Computed values

Within HSE06, Mg on In's site with added H near the interface of amorphous HfO2 on amorphous In3GaZn2O8 (3.2 Å into the amorphous In3GaZn2O8 from interface 1) (remark: one site in one model; the glass itself may hold the carrier; this method missed its lab check) is found to have a trap energy ET − EV for the +2/0 transition, with respect to the a-In3GaZn2O8 valence band of 0.81 eV.
Within TASK, interstitial H atom in the vicinity of the a-Al2O3/a-In3GaZn2O8 interface (0.2 Å inside a-Al2O3 from interface 2, coordinated by 1 O (q = +1) or 1 Ga (q = -1)) (remark: one site in one model; one charge is only metastable; the H stays a proton, with its electrons on the stack's own atoms; its depth differs with its charge; the same calculation in HSE06 missed its lab check) is found to have a trap energy ET − EV for the +1/0 transition, with respect to the a-In3GaZn2O8 valence band of 4.03 eV.